DFT results

crystal, space group, system, functional, remark, formation energy [eV atom⁻¹], expt.
S3 Se1 Sn1 W1, P3m1, -, PET-OMat-S (machine-learned potential), doubtful: it includes the strain energy of another functional's geometry, -0.29, -
ordered W0.25Mo0.75Se1.25Te0.75, P3m1, -, GGA-PBE, doubtful: it includes the strain energy of another functional's geometry, -0.44, -
In2PAs, Pmn21, -, PET-OMat-S (machine-learned potential), -, -0.22, -
C1 Ni6 Sn2, P-62m, -, GGA-PBE, -, 0.05, -
Ca3ZnO4, Pm-3m, -, LDA, -, -2.76, -
ordered Ga0.75Al0.25P0.5Sb0.5, Amm2, -, revPBE, -, -0.26, -
Co1 Ge1 Pt1 Si1, Pm, -, PET-OMat-S (machine-learned potential), -, -0.44, -
Cs2 Ge1 I6 Pb1, Fm-3m, -, PET-OMat-S+D3(BJ) (machine-learned potential), -, -1.19, -
C1 Ta1 W1, P3m1, -, GGA-PBEsol, doubtful: it includes the strain energy of another functional's geometry, -0.37, -
ordered Ba0.5Sr0.5ZrO3, P4/mmm, -, MS2, doubtful: it includes the strain energy of another functional's geometry, -3.48, -
Ag2 Au1 Bi1, P-6m2, -, GGA-PBEsol, -, 0.16, -
C1 Ge3 Pb1 Si3, R3m, -, GGA-PBE, -, 0.39, -
O6 Sb1 Sn2 Tl1, Amm2, -, MACE-MPA-0 (machine-learned potential), -, -1.45, -
ordered NbS0.5SeTe0.5, P3m1, "ordered, space group P3m1, 27% unlike pairs", LDA, doubtful: it includes the strain energy of another functional's geometry, -0.84, -
Ba2 F3 Hf2 N3, P-4m2, -, GGA-PBE, -, -2.29, -
ordered GaTe0.5Se0.5, R3m, -, r2SCAN+rVV10, doubtful: it includes the strain energy of another functional's geometry, -0.51, -
C1 Mg1 Se1 Sn1, R3m, -, MACE-MPA-0 (machine-learned potential), -, 0.28, -
Re2S3Se, Cm, -, rev-vdW-DF2, doubtful: it includes the strain energy of another functional's geometry, -0.44, -
β-quartz SiO2, -, -, PBE+D3(BJ), doubtful: it includes the strain energy of another functional's geometry, -2.81, SiO2 (α): formation enthalpy = -910.86 kJ/mol (298 K)
C3 Hf4 N5 Zr4, Cm, -, GGA-PBEsol, -, -1.60, -
Hf1 Si3 Ti2 V2, Pm, -, GGA-PBE, -, -0.38, -
CrMnO4, Cmmm, -, PW91, doubtful: it includes the strain energy of another functional's geometry, -1.79, -
La8 Mn1 Ni3 O17, C2, -, PBE+U, -, -3.09, -
Ti5Nb2N7, C2/m, C2/m order with 38% unlike pairs, PET-OMat-S (machine-learned potential), -, -1.54, -
As3 Mo1 Ta1, C2/m, -, PET-MAD-S 1.6 (machine-learned potential), -, -0.40, -
C1 Ge3, Pmn21, -, GGA-PBE, doubtful: it includes the strain energy of another functional's geometry, 0.44, -
Al1 Lu2 O6 Sc1, I4/m, -, GGA-PBEsol, -, -3.35, -
Ni1 Pd1 Pt2, Pmmm, -, revTPSS, doubtful: it includes the strain energy of another functional's geometry, -0.02, -
HgZn2O3, P3m1, -, r²SCAN, -, -1.13, -
LaBiFe2O6, R32, -, GGA-PBEsol, -, -1.88, -
Fe1 Li1 O4 Sn1, Imma, -, PBE+U, -, -2.02, -
Au3 In3 N2 Sb2, P4mm, -, PET-MAD-S 1.6 (machine-learned potential), -, 0.48, -